First-principles data

* HfFe3Co8Ga4 (space group R-3m): r²SCAN total magnetic moment per atom 1.03 μ_B/atom
* Bi$_6$TeO$_{12}$ (space group R-3, No. 148): r2SCAN+rVV10 total magnetic moment per atom 0.00 μ_B/atom
* fluoranil (space group P2$_1$/c, No. 14): r2SCAN+rVV10 total magnetic moment per atom 0.00 μ_B/atom
* AcAlO$_3$ (space group Pm-3m, No. 221): HSEsol total magnetic moment per atom 0.00 μ_B/atom
* YMoO$_3$ (space group Pnma, No. 62): r2SCANh total magnetic moment per atom 0.00 μ_B/atom
* Mn2FeTaO6 (space group Pc): r²SCAN (remark: the magnetic order is undecided) total magnetic moment per atom 0.00 μ_B/atom
* Li$_2$MnTeO$_6$ (space group R3, No. 146): r2SCAN+U total magnetic moment per atom 0.30 μ_B/atom
* CsCuO$_2$ (space group Cmcm, No. 63): r²SCAN total magnetic moment per atom 0.00 μ_B/atom
* barium carbonate (space group R-3c, No. 167): r²SCAN total magnetic moment per atom 0.00 μ_B/atom
* K2MgSiSe4 (space group I-42m): HSEsol total magnetic moment per atom 0.00 μ_B/atom
* Hf$_3$TlC$_2$ (space group P6$_3$/mmc, No. 194): r²SCAN total magnetic moment per atom 0.00 μ_B/atom
* TaMn2Al5 (space group I4/mmm): r²SCAN total magnetic moment per atom 0.63 μ_B/atom